At the RPBE on r²SCAN geometries level, substitutional K on the Ti site in amorphous Ti42C17N41 (site-averaged) (remark: not checked against measurements; a learned potential made the glass; some hops differ from the host atom's; only 2 sites gave a value; sites were chosen for an easy hop of the host's atom) shows a binding energy to a neighboring Ti vacancy (positive = attractive) of 1.50 eV.
According to r²SCAN+rVV10, polar orthorhombic (Pca21) HfO2 with Ba on 3.12% of the cation sites and compensating vacancies on 1.56% of the O sites ((111) film at -2% biaxial strain, one quasi-random Hf31BaO63 cell) has a mean BEC of Ba of 2.88 e, a mean BEC of Hf of 5.19 e and a mean BEC of O of -2.60 e.
At the a collision-limit estimate on ωB97M-V//PBE0-D3(BJ) level, the gas-phase reaction [CuH]2 → 2 CuH (remark: not checked against measurements) shows a maximum possible log10 k∞ at 200 °C, k∞ in s⁻¹ of 2.1, a maximum possible log10 k∞ at 300 °C, k∞ in s⁻¹ of 4.4 and a maximum possible log10 k∞ at 400 °C, k∞ in s⁻¹ of 6.0.
According to transition-state theory on optB88-vdW//r²SCAN+rVV10, tetraisopropoxohafnium adsorbed on a full inhibitor layer of aniline (bound by aniline → C6H6N* + ½ H2; 1.9 per nm²), less one molecule per cell, on bare Ru(0001) surface (1.57 nm² surface unit cell, gas-phase pressure of 10 Pa) (remark: not checked against measurements; with estimated vibrations) has a base-10 logarithm of the equilibrium fractional coverage of the intact adsorbate at 250 °C, without reactions of 0.0.